compound  case  functional  remark  result
defect complex of an oxygen vacancy and an added nitrogen atom near the a-Al$_{2}$O$_{3}$/a-InGaZnO$_{4}$ heterointerface  in the amorphous InGaZnO$_{4}$, 0.7 Å away from interface 2  HISS  one site in one model; a lower structure may be missing; includes a wider rearrangement of the stack; an unsure charge correction; not checked against measurements  E$_{b}$(N) at constant q = +2 (vs. free N atom, E$_{b}$ > 0 means bound) 1.60 eV; energy released on binding a free N atom, with the Fermi level at the valence-band maximum of amorphous InGaZnO$_{4}$ 3.68 eV
an O vacancy with added N near the interface of amorphous SiO2 on amorphous InGaZnO4  6.4 Å into the amorphous InGaZnO4 from interface 1  hybrid DFT (HSE06)  one site in one model; a nearby site is lower; a lower state of another sort isn't counted; a lower structure may be missing; includes a wider rearrangement of the stack; an unsure charge correction; not checked against measurements  energy released on binding a free N atom, with the Fermi level at the valence-band maximum of amorphous InGaZnO$_{4}$ 7.88 eV; binding energy of N relative to a free N atom (positive if bound), Fermi level at midgap of amorphous InGaZnO$_{4}$ 5.26 eV